DFT results

C-type O3Y2, vacancy on the yttrium sublattice, charge -3, on the Y site with 6 O at 2.28 Å, atom: Y with 6 O at 2.14 to 2.42 Å, 3.5 Å from the defect by PBEsol ΔSCF on r²SCAN geometries (remark: such values missed their lab check, which had only other elements) → core-level Y 3d binding-energy shift (relative to the same site in the perfect crystal) -1.00 eV, core-level Y 3d binding-energy shift (relative to the mean over Y's sites in the perfect crystal) -1.02 eV